Simulation summary

In7AsP6 (space group R3)
functional: r2SCAN+rVV10
theoretical density: 4.89 g/cc
energy above the convex hull of competing phases: 1 meV atom⁻¹
E_coh: 3.41 eV per atom

PbSb2O6-type CaSb2O6 (space group P-31m, No. 162)
functional: DFT-r2SCAN
theoretical density: 5.24 g/cc
energy above the convex hull of competing phases: -78 meV atom⁻¹
E_coh: 4.76 eV per atom